Relaxed structures from a DFT study of C on O's site next to Ga on Al's site in Al2O3 (R-3c)

They can include metastable forms, forms that only their symmetry keeps from distorting, and reference structures, such as a clean host or a free molecule. Many lattices were held, and may come from another functional. Learned potentials proposed many of the starting structures, and made any amorphous part.

A supercell with the defect (75 Al, 1 C, 1 Ga and 113 O atoms, charge +3, net moment 1 μB), relaxed in HSE06:
190
Lattice="4.7596 10.9917 -4.3321 7.1393 -9.6178 -4.3321 -11.8989 -1.374 -4.3321" pbc="T T T"
Al 0.005 0.003 -11.08
Al 0 -2.739 -10.591
Al -2.368 1.359 -10.572
Al 2.38 1.376 -10.597
O 4.047 -1.238 -9.774
O 1.456 0.007 -9.754
O 4.036 1.283 -9.754
O -3.112 2.857 -9.755
O 1.641 2.858 -9.751
O -0.925 4.122 -9.754
O -3.092 -5.387 -9.748
O -0.87 -4.119 -9.688
O -3.09 -2.866 -9.748
O 1.648 -2.841 -9.734
O -0.726 -1.263 -9.736
O -3.301 -0.001 -9.728
O 6.222 0.03 -9.739
O -0.727 1.259 -9.744
O -3.111 5.377 -9.748
Al -0.06 -5.609 -9.055
Al 2.406 -1.338 -8.964
Al -4.757 -5.505 -8.911
Al -2.382 -1.363 -8.912
Al 7.138 -1.367 -8.902
Al -4.758 2.741 -8.897
Al -0.008 2.749 -8.907
Al 4.747 2.751 -8.891
Al -2.379 6.873 -8.906
Al -4.767 -8.25 -8.436
Al -2.409 -4.112 -8.448
Ga 2.488 -4.084 -8.405
Al -4.759 0.001 -8.411
Al -0.001 0.012 -8.436
Al 4.782 0.021 -8.436
Al 9.521 -0.005 -8.404
Al -2.38 4.121 -8.414
Al 2.358 4.124 -8.407
Al -4.759 8.249 -8.417
O -3.838 -9.613 -7.589
O -6.425 -8.362 -7.593
O -1.655 -8.334 -7.586
O -4.044 -6.758 -7.597
O 0.705 -6.634 -7.588
O 3.368 -5.569 -7.592
O -6.225 -5.498 -7.583
O -1.429 -5.451 -7.597
O -4.035 -4.235 -7.585
O 5.492 -4.237 -7.582
O -6.405 -2.628 -7.578
O -1.68 -2.639 -7.588
O 7.866 -2.64 -7.579
O 3.23 -2.502 -7.626
O -3.842 -1.376 -7.573
O 0.924 -1.393 -7.572
O 10.447 -1.385 -7.568
O 5.705 -1.346 -7.58
O -6.409 -0.111 -7.581
O -1.645 -0.129 -7.559
O 3.113 -0.053 -7.614
O 7.881 -0.114 -7.565
O -4.033 1.483 -7.574
O 0.729 1.486 -7.585
O 5.505 1.518 -7.59
O 10.259 1.479 -7.58
O -6.222 2.748 -7.571
O -1.458 2.746 -7.583
O 8.09 2.686 -7.554
O 3.316 2.773 -7.576
O -4.04 4.006 -7.578
O 0.723 4.01 -7.585
O 5.513 4.065 -7.636
O -6.41 5.606 -7.575
O -1.65 5.613 -7.592
O 3.106 5.62 -7.595
O -3.84 6.874 -7.583
O 0.904 6.868 -7.582
O -6.408 8.13 -7.575
O -1.656 8.144 -7.584
O -4.035 9.744 -7.587
Al 2.402 -6.907 -6.814
Al 9.508 -2.755 -6.76
Al -7.15 1.357 -6.76
Al -4.754 5.5 -6.754
Al -7.122 -6.88 -6.725
Al -2.451 -6.908 -6.741
Al -4.77 -2.752 -6.733
Al 4.824 -2.73 -6.738
Al -0.162 -2.57 -6.707
Al 7.139 1.343 -6.708
Al -2.376 1.381 -6.742
Al 2.376 1.412 -6.747
Al -0.009 5.492 -6.741
Al 4.75 5.498 -6.734
Al -2.383 9.629 -6.745
C 1.433 -4.017 -6.563
Al 2.48 -1.28 -6.355
Al 2.374 -9.607 -6.256
Al -4.778 -5.486 -6.261
Al 4.781 -5.499 -6.257
Al 7.159 -1.366 -6.258
Al -9.556 2.728 -6.292
Al -4.754 2.738 -6.26
Al -0.001 2.741 -6.262
Al -2.361 6.883 -6.273
Al -0.232 -5.54 -6.234
Al -7.143 -1.378 -6.25
Al -2.456 -1.341 -6.245
Al 4.76 2.74 -6.241
Al 2.361 6.872 -6.233
Al 7.132 6.875 -6.165
O 1.563 -5.154 -5.755
O 1.601 -2.937 -5.663
O -3.262 5.476 -5.458
O 4.017 -9.709 -5.411
O 6.4 -8.133 -5.423
O 1.632 -8.007 -5.432
O -0.958 -6.889 -5.4
O 3.762 -6.828 -5.39
O -3.11 -5.609 -5.435
O 6.412 -5.613 -5.417
O -5.493 -4.004 -5.419
O -0.771 -3.973 -5.408
O 4.04 -4.013 -5.409
O -8.07 -2.752 -5.415
O -3.315 -2.738 -5.408
O 6.231 -2.743 -5.416
O -10.261 -1.496 -5.426
O -5.496 -1.477 -5.407
O -0.727 -1.496 -5.377
O 4.042 -1.48 -5.411
O -7.873 0.102 -5.413
O -3.12 0.122 -5.404
O 1.661 0.076 -5.43
O 6.417 0.112 -5.408
O -10.453 1.362 -5.429
O -5.697 1.393 -5.391
O -0.918 1.362 -5.416
O 3.838 1.368 -5.421
O -7.913 2.579 -5.444
O -3.104 2.629 -5.419
O 1.651 2.622 -5.424
O 6.411 2.643 -5.421
O -5.526 4.239 -5.397
O -0.714 4.228 -5.421
O 4.037 4.236 -5.427
O 1.461 5.492 -5.415
O 6.212 5.493 -5.415
O -0.725 6.763 -5.415
O 4.035 6.763 -5.426
O 1.645 8.366 -5.398
O 6.4 8.357 -5.412
O 3.832 9.615 -5.415
Al 4.78 -8.255 -4.569
Al -2.451 -4.124 -4.551
Al -9.533 -0.008 -4.586
Al -4.771 0.002 -4.57
Al 0.019 0.01 -4.565
Al 4.767 0.009 -4.563
Al -2.34 4.095 -4.591
Al 2.381 4.112 -4.589
Al 4.753 8.247 -4.562
Al 2.513 -4.109 -4.396
Al -4.778 -2.735 -4.083
Al 4.805 -2.724 -4.09
Al -7.16 1.351 -4.103
Al -2.363 1.361 -4.096
Al 2.389 1.363 -4.096
Al 0.005 5.497 -4.097
Al 4.759 5.494 -4.088
Al 2.445 -6.997 -3.981
Al -0.116 -2.766 -3.971
O 3.084 -5.422 -3.259
O 0.935 -4.108 -3.289
O 0.751 -1.316 -3.295
O 0.735 1.234 -3.256
O -4.026 1.251 -3.253
O 3.104 2.854 -3.27
O 0.921 4.114 -3.258
O -1.713 -2.859 -3.216
O 3.13 -2.853 -3.237
O -4.047 -1.252 -3.24
O -6.22 0.035 -3.229
O -1.45 -0.019 -3.246
O 3.305 -0.004 -3.25
O -1.637 2.839 -3.246
O 3.114 5.383 -3.244
Al -2.411 -1.356 -2.38
Al 2.384 -1.362 -2.395
Al 0.006 2.731 -2.419
Al -0.013 -0.003 -1.917
